Simulation summary

A pair made of C replacing N and Zn replacing Al (CN–ZnAl) in 2H-AlN (charge -1, spin 1/2, about C3v symmetry, nucleus: Al with 3 N at 1.89 to 1.92 Å and 1 C at 1.91 Å, 1.91 Å from the atom with the most spin, mean of 3 alike) was studied in PBEsol on HSE06 geometries (remark: the isotropic part lacks core polarization), where its isotropic hyperfine parameter a for ²⁷Al equals -20.8 MHz and its ²⁷Al anisotropic hyperfine constant b (A∥ = a + 2b) equals 1.60 MHz.